Simulation summary

crystal & symmetry & system & functional & remark & result \\
\hline
Ca$_5$Zn$_3$ & I4/mcm, #140 & - & r2SCAN & the magnetic order is undecided & largest site-resolved magnetic moment 0.19 μB; magnetisation μ$_{0M}$ 0.02 T; energy of the lowest non-ferromagnetic order relative to the ferromagnetic state -4 meV per magnetic atom \\
Li$_3$FeO$_3$ & Pnma, #62 & - & r2SCAN+U & - & ΔH$_f$ -1.96 eV/atom \\
W4Mo5 & I4/mmm & - & RPBE & - & ΔE_H (RPBE) -0.63 eV; ΔE_N (RPBE) -1.68 eV; RPBE adsorption energy difference E$_{ads}$(H) − E$_{ads}$(N) 1.04 eV \\
Ag$_{16}$Cd$_7$PdGe$_8$Te$_8$Se$_{24}$ & Cm, #8 & - & r2SCAN+rVV10 & - & net magnetic moment μ 0.00 Bohr magnetons per atom \\
CaIn & Pm-3m & (211) surface & r2SCAN & - & E$_{vac}$ − E$_F$ 3.29 eV \\
CdAl4Sb4S & R3m & neutral S vacancy & r2SCAN+rVV10 & - & vacancy-induced change in total magnetic moment 0.00 μB \\
Fe4Ni3 & P-1 & (013) surface & r2SCAN & - & surface formation energy 2.30 J/m² \\
rubidium molybdenum telluride RbMo3Te3 & P63/m, #176 & (10-10) surface & RPBE & relaxed again to an a axis 6% longer than its try's & adsorption energy of CO calculated with the RPBE functional -0.10 eV; adsorption energy of COOH calculated with the RPBE functional 0.11 eV; RPBE adsorption energy difference (CO minus COOH) -0.20 eV \\
PbHgS & P21/m & - & r2SCAN+rVV10 & - & theoretical density 8.44 g/cm3; energy relative to competing phases 149 meV per atom; cohesive energy E$_c$ 2.58 eV/atom \\
Ba$_{12}$Sr$_4$MnTi$_{15}$O$_{48}$ & Cm, #8 & - & r2SCANh & - & volume 12.7 Å3/atom \\
HoIr & Pm$\bar{3}$m, #221 & - & r2SCAN & 4f moments left out; the magnetic order is undecided & net magnetic moment μ 0.00 Bohr magnetons per atom \\
V$_6$Fe$_7$ & R$\bar{3}$m, #166 & Ir in dilute solid solution & r2SCAN & - & enthalpy of dissolution per Ir atom -1.12 eV; solution energy of Ir at the solubility limit 0.95 eV; volume change per Ir solute atom 3.2 Å³ \\
Hf$_5$Ge$_3$ & P6$_3$/mcm, #193 & - & PBEsol & - & volume 18.6 Å3/atom \\
Ti2Mo & I4/mmm & - & OFR2 & - & ΔH$_f$ -0.05 eV/atom \\
InGaS$_3$ & P6$_1$, #169 & - & r2SCAN+rVV10 & - & incompressibility 36 GPa \\
MgV$_2$O$_5$ & Cmcm, #63 & - & r2SCAN+rVV10 & - & volume 12.5 Å3/atom \\
Ca$_7$CdIn$_{16}$O$_{32}$ & P$\bar{4}$3m, #215 & - & r2SCANh & - & volume 14.1 Å3/atom \\
LiNdBi (010) & Pnma, #62 & - & r2SCAN+rVV10 & - & E$_{vac}$ − E$_F$ 3.29 eV \\
wurtz-stannite Cu$_2$CdSiSe$_4$ & - & - & r2SCAN & - & ΔH$_f$ -0.48 eV/atom \\
NaCu2Ga3 & Cmcm & (100) surface & r2SCAN & - & r2SCAN energy change on adsorption of NH$_3$ without dissociation -0.53 eV \\
NbRu$_3$ & P6$_3$/mmc, #194 & - & r2SCAN & - & shear modulus G 88 GPa; tensile modulus 240 GPa \\
Mg3RhSn & Cmcm & (132) surface & PBEsol & - & surface formation energy 1.03 J/m² \\
ScZrP & Pnma, #62 & - & r2SCAN & - & average surface energy γ$_{avg}$ of the Wulff particle 1.433 J/m²; Wulff area fraction of the main facet family 27 %; flatness of the Wulff construction 1.1; Wulff shape elongation 1.05; sphericity (Wulff construction) 0.96; E$_f$ of a 5 nm nanoparticle -0.950 eV/atom \\
LiBiTe$_2$ & R$\bar{3}$m, #166 & - & r2SCAN & - & net magnetic moment μ 0.00 Bohr magnetons per atom \\
Tl$_2$ZnSnS$_4$ & I$\bar{4}$2m, #121 & - & r2SCAN & - & ΔH$_f$ -0.60 eV/atom \\
TaRuB & Pmma & - & r2SCAN & - & ΔH$_f$ -0.67 eV/atom \\
Nb$_4$VNi$_4$P$_4$ & I4/m, #87 & - & r2SCAN & - & net magnetic moment μ 0.00 Bohr magnetons per atom \\
scheelite-type CaMoO$_4$ & I4$_1$/a, #88 & - & a search for surface states (r2SCAN) & - & surface band gap (semilocal DFT) 3.81 eV \\
Ga$_2$GeSe & I$\bar{4}$2d, #122 & - & evGW0 & - & computed E$_g$ 1.40 eV \\
ZnIn$_2$SnP$_4$ & I$\bar{4}$2m, #121 & Mg substitutional on In (Mg$_\text{In}$) & a hydrogen-like model (on r2SCAN's band mass) & a hydrogen-like estimate & acceptor CTL w.r.t. VBM 0.03 eV; deepest defect energy level (above the VBM or below the CBM, whichever is closer) 0.03 eV \\
NaZr$_5$Te$_{10}$ & P$\bar{1}$, #2 & - & r2SCAN+rVV10 & - & net magnetic moment μ 0.00 Bohr magnetons per atom \\
Ca$_2$Ag$_5$ & Ibam, #72 & - & r2SCAN & - & theoretical density 6.77 g/cm3; energy relative to competing phases 44 meV per atom; cohesive energy E$_c$ 2.86 eV/atom; Fermi-level density of states 0.38 per eV per atom \\